Computed values

PET-OMat-S (machine-learned potential) predicts that In2Al4N3As3 [P3m1, #156] has a volume of 18.2 Å³ per atom.
r²SCAN predicts that Si3C2Ge [C222, #21] (at 9 GPa) has a longest Ge–neighbour distance in the first coordination sphere of 2.232 Å and a volume strain εV of -5.261 %.
HISS predicts that PdNi4Cu4In3 [P3m1, #156] (at 3 GPa) has a density of states N(E) averaged over approximately EF ± 0.4 eV of 0.297 states/eV per atom.
WC gives Ni3Au2Zn3 [P-4m2, #115] a density of states N(E) averaged over approximately EF ± 0.2 eV of 0.402 states/eV per atom.
PBEsol gives HgZn3Te4 [I-42m, #121] a directionally averaged hole effective mass (harmonic mean) of 0.124 m₀, a Voigt–Reuss–Hill shear modulus of 21.12 GPa, a VRH Young's modulus of 55.29 GPa, an elastic stiffness c11 of 66.02 GPa and an elastic stiffness c12 of 39.51 GPa.
HSE06 predicts that La4PSe3 [I4/mmm, #139] (+1.5% biaxial strain in the (001) plane) has a density of states N(E) averaged over approximately EF ± 0.2 eV of 0.399 states/eV per atom.
r²SCAN predicts that Zr5Si2C3 [R-3m] has a calculated bandgap energy of 0.00 eV.
PET-OMAD-S (machine-learned potential) gives In3AlP2Sb2 [P3m1, #156] (+0.5% biaxial strain in the (10-10) plane) an elastic strain energy of 0.360 meV atom⁻¹ and a half-trace of the in-plane stress tensor (compression negative) of 0.429 GPa.
r2SCAN+D3(BJ) predicts that In6Se5S [P3m1, #156] has a directionally averaged hole effective mass (harmonic mean) of 0.235 m₀, a Voigt–Reuss–Hill shear modulus of 15.43 GPa, a VRH Young's modulus of 38.98 GPa, an elastic stiffness c11 of 72.47 GPa and an elastic stiffness c12 of 23.72 GPa.
PET-OMAD-S+D3(BJ) (machine-learned potential) predicts that tetragonal CHN [I4mm, #107] (at 1.5 GPa) (remark: without LO-TO splitting) has a highest phonon wavenumber at q = 0 (without LO–TO splitting) of 3014 1/cm.
PBEsol predicts that Sc2MnRh3 [Cmmm, #65] has a total magnetic moment per atom of 0.73 Bohr magnetons per atom.
r²SCAN predicts that Y2Pt3PdGa2 [P3m1, #156] has a lattice parameter a of 4.349 Å, a lattice parameter c of 9.111 Å, a crystallographic density Dx of 11.23 g/cc and a mean nearest-neighbour (NN) spacing of 2.694 Å.